Formula & Symmetry & Case & Method & Result \\
\hline
Pd5Al2 & P-1 & neutral Al vacancy, 28-atom cell & vdW-DF3-opt1 & density of states N(E) averaged over approximately E$_F$ ± 0.4 eV 0.439 states/eV per atom \\
orthorhombic NbW$_3$C$_4$ & No. 42 & - & PET-OMat-S (machine-learned potential) & shear modulus (VRH average) 235.8 GPa; VRH Young's modulus 577.0 GPa; highest Γ-point phonon frequency of the simulation cell 663.0 cm-1; excess enthalpy over a mechanical mixture of P$\bar{6}$m2 WC and P$\bar{6}$m2 NbC -28.35 meV/atom; Poisson's ratio (Voigt–Reuss–Hill average) 0.223; v$_L$ (polycrystal) 7.063 km/s \\
monoclinic Ag$_2$ZnSiO$_4$ & No. 7 & substitutional In impurity at the Zn site, 1 in 4 & r2SCAN+D3(BJ)-ATM & calculated widest band gap in the vicinity of the Fermi level 0.814 eV; calculated HOMO-LUMO energy gap ΔE$_{HL}$ 0.000 eV \\
orthorhombic Sc$_5$Ge$_3$ & No. 69 & - & HSE06 hybrid DFT & density of states N(E) averaged over approximately E$_F$ ± 0.4 eV 0.705 states/eV per atom \\
Se2S & P21 & As substituting for Se (site 2 of 2), 1 in 24 & r2SCAN+D3(BJ) & substitutional energy 0.57 eV \\
monoclinic HgZn$_3$SSe$_3$(010) surface & No. 8 & 10.0 Å film & DFT-LDA & ionisation energy 5.85 eV \\
monoclinic BaPt$_4$Pd$_8$ & No. 12 & - & r2SCAN+SOC & density of states N(E) averaged over approximately E$_F$ ± 0.4 eV 1.099 states/eV per atom \\
triclinic Te$_2$O$_3$F$_2$ & No. 2 & - & rVV10 & volume 14.6 Å³ per atom \\